Calculated properties

Within DFT-r2SCAN, Al6Zn6LuY2 (Fmmm, #69) is found to have an incompressibility of 90 GPa.
Within PET-OMat-S (machine-learned potential), ZnPt3V2 (P4/mmm, #123) is found to have an incompressibility of 205 GPa.
Within MEAM (force field), NiMn3 (I4/mmm, #139) is found to have an incompressibility of 146 GPa.
Within PET-OMat-S (machine-learned potential), Pd2YCaAs2 (P-3m1, #164) is found to have an incompressibility of 78 GPa.
ZnCuCoTi (F-43m, #216) was studied in DFT-PBEsol, where its incompressibility equals 170 GPa.
Within PET-OMat-S (machine-learned potential), Sn2CoSrGe (I4mm, #107) is found to have an incompressibility of 63 GPa.
AlW4Mo5 (P4/mmm, #123) (on the lattice of Ta5W4Al) was studied in DFT-PBEsol, where its incompressibility equals 193 GPa.
MgGeTeO6 (P312, #149) was studied in DFT-r2SCAN, where its incompressibility equals 140 GPa.